According to r2SCAN+rVV10, NH4KC2O4·H2O (space group P-1, #2) has a net magnetic moment of 0.0 μB per atom.
At the DFT-r2SCAN level, Cd2STe (space group Pna21, #33) shows a net magnetic moment of 0.0 μB per atom.
According to HSEsol, Tl2Mg7Zn15Te24 (space group P1) has a net magnetic moment of 0.0 μB per atom.
At the DFT-r2SCAN level, I6Pb2Ru (space group P-31m, #162) shows a net magnetic moment of 0.0 μB per atom.
According to r2SCAN+rVV10, TiTa2Si6 (space group C222) has a net magnetic moment of 0.0 μB per atom.
According to DFT-r2SCAN, AlI5In2 (space group C2/m, #12) has a net magnetic moment of 0.0 μB per atom.
At the DFT-r2SCAN level, Ca15Ge17O48 (space group P1) shows a net magnetic moment of 0.0 μB per atom.
According to r2SCAN+rVV10, AlMoSi (space group Fdd2, #43) has a net magnetic moment of 0.0 μB per atom.
At the HSEsol level, OSrTeZn (space group P63mc, #186) shows a net magnetic moment of 0.0 μB per atom.
At the r2SCAN+rVV10 level, BCuF6 (space group P21/c, #14) shows a net magnetic moment of 0.0 μB per atom.
According to HSEsol, Be7CaCu16Si7SnTe32 (space group P-42m, #111) has a net magnetic moment of 0.0 μB per atom.
At the DFT-r2SCAN level, KTa7Mo2C9 (space group P4/mmm) shows a net magnetic moment of 0.0 μB per atom.
At the DFT-r2SCAN level, AsNbO5 (space group P4/n, #85) shows a net magnetic moment of 0.0 μB per atom.
At the DFT-r2SCAN level, Cs4F9KO3SnW (space group Pm, #6) shows a net magnetic moment of 0.0 μB per atom.
According to DFT-r2SCAN, CuLaO2 (space group P63/mmc, #194) has a net magnetic moment of 0.0 μB per atom.
According to DFT-r2SCAN, Mo2VW2 (space group I4/mmm, #139) has a net magnetic moment of 0.0 μB per atom.